{"formula": "Zn2SnO4 (P4122), with 12.5% of Zn replaced by Ce (3.1 × 10^21 cm^-3)", "case": "periodically repeated neutral dopants, site with 4 O neighbors, r2SCAN lattice constants of the pristine host, no SOC", "xc": "LAK on r2SCAN geometries", "remark": "not checked against measurements", "Fermi level position with respect to the conduction band edge (EF − Ec) [eV]": 1.762}